First-principles data

C₃Si₁₂Sn [Fmm2, #42]
functional: r2SCAN
remark: doubtful: the cell and its end members may not have kept one structure
energy of mixing from CSi3 and SnSi3 in the P-4m2 structure: 107.3 meV/atom